First-principles data

GdInO3 (P63cm) / r2SCAN meta-GGA / electrons per atom (filled shells, In 5p) 0.7 / band centre from the valence band top (filled shells, In 5p) -2.90 eV / electrons per atom (filled shells, O 2p) 4.9 / band centre from the valence band top (filled shells, O 2p) -1.78 eV
rhombohedral Ag6 Ba2 Ga1 Zn1 (No. 166) / r2SCAN meta-GGA / electrons per atom (filled shells, Ba 5p) 6.0 / band centre from the Fermi level (filled shells, Ba 5p) -14.40 eV / electrons per atom (filled shells, Ag 4d) 9.9 / band centre from the Fermi level (filled shells, Ag 4d) -5.03 eV / electrons per atom (filled shells, Zn 3d) 10 / band centre from the Fermi level (filled shells, Zn 3d) -7.50 eV
rhombohedral Cu2 F1 S1 (No. 166) / r2SCAN meta-GGA / electrons per atom (filled shells, Cu 3d) 9.6 / band centre from the Fermi level (filled shells, Cu 3d) -2.13 eV / electrons per atom (filled shells, S 3p) 4.9 / band centre from the Fermi level (filled shells, S 3p) -4.40 eV / electrons per atom (filled shells, F 2p) 5.8 / band centre from the Fermi level (filled shells, F 2p) -4.37 eV
NiPdNbTe3 (P21/m) / r²SCAN+rVV10 / electrons per atom (filled shells, Te 5s) 1.8 / band centre from the Fermi level (filled shells, Te 5s) -11.48 eV / electrons per atom (filled shells, Te 5p) 4.2 / band centre from the Fermi level (filled shells, Te 5p) -3.23 eV
Hf2ZrN (Pnna) / r2SCAN meta-GGA / electrons per atom (filled shells, Hf 5d) 2.8 / band centre from the Fermi level (filled shells, Hf 5d) -1.83 eV / electrons per atom (filled shells, Zr 4d) 2.9 / band centre from the Fermi level (filled shells, Zr 4d) -1.69 eV / electrons per atom (filled shells, N 2p) 4.1 / band centre from the Fermi level (filled shells, N 2p) -5.06 eV
tetragonal Hf2 In1 Zn1 (No. 123) / r2SCAN meta-GGA / electrons per atom (filled shells, Hf 5d) 3.3 / band centre from the Fermi level (filled shells, Hf 5d) -1.77 eV / electrons per atom (filled shells, Zn 3d) 9.9 / band centre from the Fermi level (filled shells, Zn 3d) -7.24 eV / electrons per atom (filled shells, In 5s) 1.1 / band centre from the Fermi level (filled shells, In 5s) -6.46 eV
hexagonal Nb1 Se2 Sn1 (No. 187) / r2SCAN meta-GGA / electrons per atom (filled shells, Sn 5s) 1.7 / band centre from the Fermi level (filled shells, Sn 5s) -6.55 eV / electrons per atom (filled shells, Sn 5p) 2.1 / band centre from the Fermi level (filled shells, Sn 5p) -3.10 eV / electrons per atom (filled shells, Nb 4d) 4.3 / band centre from the Fermi level (filled shells, Nb 4d) -2.67 eV
GdNiC2 (Amm2) / r2SCAN meta-GGA / electrons per atom (filled shells, C 2p) 3.3 / band centre from the Fermi level (filled shells, C 2p) -5.58 eV
monoclinic Ge2 Li4 N6 Yb3 (No. 12) / r2SCAN meta-GGA / electrons per atom (filled shells, Yb 5d) 1.1 / band centre from the Fermi level (filled shells, Yb 5d) -4.90 eV / electrons per atom (filled shells, Yb 4f) 13.8 / band centre from the Fermi level (filled shells, Yb 4f) -0.27 eV / electrons per atom (filled shells, Ge 4s) 0.6 / band centre from the Fermi level (filled shells, Ge 4s) -9.22 eV
β-YF3 / r2SCAN meta-GGA / electrons per atom (filled shells, Y 4d) 0.9 / band centre from the valence band top (filled shells, Y 4d) -2.39 eV / electrons per atom (filled shells, F 2p) 5.6 / band centre from the valence band top (filled shells, F 2p) -1.51 eV
double perovskite Ca2FeOsO6 / r²SCAN+U / electrons per atom (filled shells, Fe 3d) 5.7 / band centre from the valence band top (filled shells, Fe 3d) -6.66 eV / electrons per atom (filled shells, Os 5d) 5.3 / band centre from the valence band top (filled shells, Os 5d) -4.77 eV / electrons per atom (filled shells, O 2p) 5.1 / band centre from the valence band top (filled shells, O 2p) -3.87 eV
tetragonal Ba4 O10 Sn3 (No. 139) / r2SCAN meta-GGA / electrons per atom (filled shells, Ba 5p) 5.9 / band centre from the valence band top (filled shells, Ba 5p) -10.35 eV / electrons per atom (filled shells, Sn 5s) 0.6 / band centre from the valence band top (filled shells, Sn 5s) -6.45 eV / electrons per atom (filled shells, Sn 5p) 0.9 / band centre from the valence band top (filled shells, Sn 5p) -3.70 eV
orthorhombic B3 Fe1 Mo3 (No. 63) / r2SCAN meta-GGA / electrons per atom (filled shells, Mo 4d) 5.1 / band centre from the Fermi level (filled shells, Mo 4d) -3.62 eV / electrons per atom (filled shells, Fe 3d) 6.7 / band centre from the Fermi level (filled shells, Fe 3d) -2.84 eV / electrons per atom (filled shells, B 2p) 2.5 / band centre from the Fermi level (filled shells, B 2p) -4.99 eV
Li2BiPuO6 (R-3) / r²SCAN+U / electrons per atom (filled shells, Pu 5f) 4.7 / band centre from the valence band top (filled shells, Pu 5f) -2.33 eV / electrons per atom (filled shells, O 2p) 4.7 / band centre from the valence band top (filled shells, O 2p) -2.57 eV
triclinic O24 P6 Ti5 V1 (No. 1) / r²SCAN+U / electrons per atom (filled shells, Ti 3d) 2.1 / band centre from the valence band top (filled shells, Ti 3d) -3.91 eV / electrons per atom (filled shells, V 3d) 3.1 / band centre from the valence band top (filled shells, V 3d) -3.39 eV / electrons per atom (filled shells, P 3p) 1.0 / band centre from the valence band top (filled shells, P 3p) -7.88 eV
monoclinic Ac1 I4 Tl1 (No. 12) / r²SCAN+rVV10 / electrons per atom (filled shells, I 5p) 5.2 / band centre from the valence band top (filled shells, I 5p) -1.57 eV